Calculated properties

Calculations on AuInGa$_{2}$O$_{6}$ [P2/m, #10] with r2SCAN meta-GGA yield a volume of 11.2 Å³/atom.
Calculations on RuRhInSb$_{4}$ [P2$_{1}$/c, #14] with r2SCAN+rVV10 yield a formation energy of -0.31 eV/atom.
Calculations on Mn$_{2}$FeSe$_{3}$ [P4/nmm, #129] with r2SCAN meta-GGA yield a formation energy of -0.70 eV/atom.
Calculations on MnAu$_{2}$Sn$_{3}$ [P6$_{3}$/mmc, #194] with r2SCAN meta-GGA (remark: the magnetic order is undecided) yield a largest atomic moment of 3.84 μB, a magnetisation of 0.33 T, a size of the spin polarisation at Fermi level of 8 % and a lead of parallel spins over the best other order of 2 meV per magnetic atom.
Calculations on MgZnSi$_{2}$As$_{4}$ [I$\bar{4}$, #82] with HSE06 hybrid DFT yield a formation energy of -0.32 eV/atom.
Calculations on SbSiSe$_{4}$ [C2/m, #12] (no spin) with r2SCAN+rVV10 yield a calculated least direct gap of 1.77 eV.
With PBEsol+DMFT at 600 K with a fixed double counting, we obtain for La$_{2}$CoZn$_{4}$ [P4/nmm, #129] (double counting: fixed, kelvin: 600) a magnetic ions' share of the states at the poorer edge of the gap by DMFT, taken as 0 if there is no gap or a wide band sets it of 0.00 %.
With r2SCAN meta-GGA, we obtain for AgNbO$_{4}$ [P$\bar{1}$, #2] (remark: the magnetic order is undecided) a largest atomic moment of 0.56 μB, a magnetisation of 0.00 T and a lead of parallel spins over the best other order of -35 meV per magnetic atom.
With HSE06 hybrid DFT, we obtain for Ca$_{7}$Ru$_{2}$O$_{12}$ [R32, #155] a calculated least direct gap of 2.88 eV.
With r2SCAN+rVV10, we obtain for Ni$_{2}$Sb$_{2}$Se$_{5}$ [Cmc2$_{1}$, #36] a density of 6.47 g/cm³, an energy above competing phases of 65 meV/atom and a cohesive energy of 3.48 eV/atom.
Calculations on ZnGaAsPo(01$\bar{1}$5) [R3m, #160] with r2SCAN meta-GGA yield a surface energy of 0.46 J/m2.
Calculations on Mo$_{3}$O$_{4}$ [I4$_{1}$/amd, #141] with r2SCAN+U (remark: the magnetic order is undecided) yield a magnetic moment of 0.00 μB/atom.
Calculations on MgZn$_{2}$Se$_{3}$ [Imm2, #44] with r2SCAN meta-GGA yield a density of 4.54 g/cm³, an energy above competing phases of 13 meV/atom and a cohesive energy of 3.08 eV/atom.
With r2SCAN+U, we obtain for MgMn$_{2}$MoO$_{6}$ [R$\bar{3}$m, #166] a density of 4.93 g/cm³ and an energy above competing phases of 124 meV/atom.
Calculations on Ti$_{4}$MoNi$_{3}$(301) [P4/mmm, #123] (no spin) with r2SCAN meta-GGA yield a work function of 4.07 eV.
With r2SCAN+rVV10, we obtain for Cd$_{2}$AlAsS$_{2}$ [R3m, #160] an energy above competing phases of 11 meV/atom.
With r2SCAN meta-GGA, we obtain for the (210) surface of RuOs2O6 [Pbcn] a surface energy of 1.66 J/m2.
With the learned potential PET-OMATPES, at its own relaxed structure and not DFT's, we obtain for LaMgNiN$_{2}$ [C2/m, #12] a volume in a learned potential, at its own relaxed structure of 15.56 Å³ per atom, a formation energy in a learned potential, at its own relaxed structures of -0.824 eV per atom and an energy above rivals in a learned potential, at its own relaxed structures of 110 meV per atom.
With r2SCAN+rVV10, we obtain for Cu5InSe4 [P63/mmc] a formation energy of -0.20 eV/atom.
With HSE06 hybrid DFT, we obtain for KMgP [P4/nmm] a calculated band gap of 2.58 eV.
With r2SCAN+U, we obtain for NiScSbO5 [Cc] a magnetic moment of 0.00 μB/atom.
Calculations on K$_{3}$Rh$_{2}$ [P$\bar{1}$, #2] with r2SCAN meta-GGA yield a density of 2.17 g/cm³, an energy above competing phases of 91 meV/atom, a cohesive energy of 2.60 eV/atom and a states at Fermi level of 0.99 per eV per atom.
With r2SCAN meta-GGA, we obtain for Sr$_{2}$FeAuS$_{4}$ [Pccm, #49] a volume of 26.6 Å³/atom.
Calculations on WIr3Si4 [R3] with r2SCAN meta-GGA yield a density of 12.80 g/cm³, an energy above competing phases of 220 meV/atom, a cohesive energy of 6.40 eV/atom and a states at Fermi level of 0.46 per eV per atom.